Computed values

With r2SCAN, we obtain for a Fe7Pt(100) slab (space group Im-3m) (terminated by Fe3Pt over 4 Fe and, on the other side, terminated by 4 Fe over Fe3Pt) an average surface energy of 2.48 J m⁻² and a half the trace of the mean surface stress tensor (tensile positive) of 2.4 N/m.

Calculations on the (110) surface of Mg2B24C (space group P-4n2) (ending in half a plane of B over Mg and, on the other side, ending in half a plane of B over 2 B) with r2SCAN yield an average surface energy of 3.11 J m⁻² and a half the trace of the mean surface stress tensor (tensile positive) of 0.4 N/m.

Calculations on a Nb2Si(100) slab (space group Pnma) (terminated by Nb over Nb and, on the other side, terminated by Nb over 2 Si) with r2SCAN yield an average surface energy of 2.85 J m⁻² and a half the trace of the mean surface stress tensor (tensile positive) of 2.4 N/m.

Calculations on the (10-11) surface of MnTa4S8 (space group P63/mmc) (ending in half a plane of S over Mn, 2 S, 2 S and 4 Ta and, on the other side, ending in half a plane of S over 2 S and 4 Ta) with r2SCAN yield an average surface energy of 0.90 J m⁻² and a half the trace of the mean surface stress tensor (tensile positive) of 1.2 N/m.

With r2SCAN, we obtain for the (100) surface of La2W2Si2C (space group C2/m) (ending in half a plane of La over C and, on the other side, ending in half a plane of La over Si) an average surface energy of 1.85 J m⁻² and a half the trace of the mean surface stress tensor (tensile positive) of 0.6 N/m.

With r2SCAN, we obtain for a Mn3FeSi4(01-12) slab (space group R3) (terminated by Si over MnSi and Mn and, on the other side, terminated by Si over MnSi and Fe) an average surface energy of 1.86 J m⁻² and a half the trace of the mean surface stress tensor (tensile positive) of 1.3 N/m.

With r2SCAN, we obtain for a La2MgCo(100) slab (space group C2/m) (terminated by a half-occupied layer of Mg over Mg and, on the other side, terminated by a half-occupied layer of Mg over La) an average surface energy of 0.77 J m⁻² and a half the trace of the mean surface stress tensor (tensile positive) of 0.0 N/m.

With r2SCAN, we obtain for a Mg2CrRh5B2(110) slab (space group P4/mbm) (terminated by 2 Cr over MgRh2 and, on the other side, terminated by MgRh2 over B) an average surface energy of 2.04 J m⁻² and a half the trace of the mean surface stress tensor (tensile positive) of 2.4 N/m.

With r2SCAN, we obtain for a LaMg4Pd(101) slab (space group Pmma) (terminated by Mg over La and, on the other side, terminated by La over Mg) an average surface energy of 0.92 J m⁻² and a half the trace of the mean surface stress tensor (tensile positive) of 0.5 N/m.

Calculations on a MnCoRhGa(111) slab (space group F-43m) (terminated by Mn over Rh and, on the other side, terminated by Co over Ga) with r2SCAN yield an average surface energy of 2.05 J m⁻² and a half the trace of the mean surface stress tensor (tensile positive) of 1.5 N/m.

With r2SCAN, we obtain for an ordered Cu2Hg0.6Zn0.4SnS4(001) slab (space group C2) (terminated by Hg over S, Cu, S, Sn and S and, on the other side, terminated by S over Cu, S, Sn, S, Cu, S, Hg, S, Cu and S) an average surface energy of 0.54 J m⁻² and a half the trace of the mean surface stress tensor (tensile positive) of 0.9 N/m.

Calculations on a WRu3(0001) slab (space group P-6m2) (terminated by Ru over Ru and W and, on the other side, terminated by Ru over W) with r2SCAN yield an average surface energy of 2.43 J m⁻² and a half the trace of the mean surface stress tensor (tensile positive) of 1.9 N/m.

With r2SCAN+rVV10, we obtain for the (041) surface of TaNiS5 (space group Cmcm) (ending in S over S, NiS (out of NiS2), TaS, S and S and, on the other side, ending in S over S (out of NiS2), TaS and S) an average surface energy of 0.33 J m⁻² and a half the trace of the mean surface stress tensor (tensile positive) of 0.2 N/m.

With r2SCAN, we obtain for the (001) surface of Y5Rh2O12 (space group C2/m) (ending in Y over 2 O and, on the other side, ending in YO2 over 2 O) an average surface energy of 1.36 J m⁻² and a half the trace of the mean surface stress tensor (tensile positive) of -0.3 N/m.

Calculations on a Ta3B2(001) slab (space group P4/mbm) (terminated by TaB2 over 2 Ta and, on the other side, terminated by 2 Ta over TaB2) with r2SCAN yield an average surface energy of 3.84 J m⁻² and a half the trace of the mean surface stress tensor (tensile positive) of 5.0 N/m.

Calculations on a Sc2V2O7(001) slab (space group P-1) (terminated by ScO over O and, on the other side, terminated by O over ScO) with r2SCAN+U yield an average surface energy of 1.00 J m⁻² and a half the trace of the mean surface stress tensor (tensile positive) of -1.2 N/m.